Computed values

Ca2Ta2O6F (Fd-3m)
functional: r2SCAN
volumetric mass density: 6.71 g/cc
E_hull (compound itself excluded from the hull): 77 meV per atom
E_coh per atom: 6.76 eV atom⁻¹
density of states at the Fermi level: 0.14 per eV per atom